First-principles data

Compound	Symmetry	Case	Functional	Remark	Result	experiment
rosiaite-type lead metaantimonate	-	-	HSE	-	calculated lowest direct bandgap 3.536 eV	-
In2SeS	P-3m1	sheet, 1 layer	HSEsol	-	calculated band gap 2.56 eV	-
(010)-oriented IrNiSi$_2$ surface	#26	slab thickness = 12.0 Å	SevenNet-0 (machine-learned potential)	-	E$_{surf}$ 2.38 J/m2	-
(001)-oriented Co$_3$Al$_4$ surface	#12	slab thickness = 13.5 Å	GGA-PBEsol	-	E$_{surf}$ 1.86 J/m2	-
(110)-oriented CsCl-type LiPd surface	#221	slab thickness = 8.3 Å	revPBE	-	electronic DOS in a window of about ±0.2 eV centered on the Fermi energy 0.344 states/eV per atom	-
ordered Mg$_{0.25}$Cd$_{0.5}$Zn$_{0.125}$Hg$_{0.125}$Te	#44	point defect V$_\text{Mg}^{0}$ (site 1 of 2), supercell size: 32 atoms, reference: pure elements	GGA-PBE	doubtful	E$_{form}$ 3.35 eV	-
AuZnGa	#189	-	SevenNet-0 (machine-learned potential)	without LO-TO splitting	highest-frequency Γ mode without LO–TO splitting 157 cm^-1	-
Ta$_2$NbVO$_{10}$	#6	-	GGA-PBEsol	-	volume 16.5 Å3/atom	-
InAlO$_3$	#161	point defect Zn$_\text{In}$, sublattice concentration 1/8	GGA-PBEsol	doubtful: the moment doesn't fit the electron count, so bands are partly filled on this k-mesh	net spin magnetization integrated over the cell 0.544 μB; maximum spin magnetic moment on a single atom 0.048 μB	-
GaInSb2	P3m1	(11-20) surface, 8.8 Å film	DFT-LDA	-	valence band maximum below the vacuum level 4.97 eV	-
A15 Nb$_3$Pb	-	-	r²SCAN	doubtful: the average over energy may be far from the value at the Fermi level itself, and can even change the other way	electronic DOS in a window of about ±0.4 eV centered on the Fermi energy 0.980 states/eV per atom	-
(010)-oriented ordered Sn$_{0.5}$Ge$_{0.5}$O$_2$ surface	#65	slab thickness = 10.0 Å	GGA-PBE	-	EA 6.33 eV	-
TaWMo$_2$S$_8$	#25	point defect Ta$_\text{Mo}^{0}$ (site 1 of 2), supercell size: 24 atoms, reference: pure elements	rVV10	-	E$_{form}$ -0.42 eV	-
(100)-oriented PtPdSi surface	#119	slab thickness = 12.1 Å	DFT-LDA	-	electron work function 5.27 eV	-
ZrPtSe$_3$Te	#156	point defect Se$_\text{Pt}^{0}$, supercell size: 24 atoms, reference: pure elements	PET-OMAD-S (machine-learned potential)	doubtful: it includes the strain energy of another functional's geometry	E$_{form}$ 1.58 eV	-
CsCl-type CsBr	Pm-3m	(110) surface, 15.0 Å film	LDA+SOC	-	valence band maximum below the vacuum level 5.33 eV	CsBr (Pm-3m): ionisation energy = 7.29 eV (photoelectric threshold)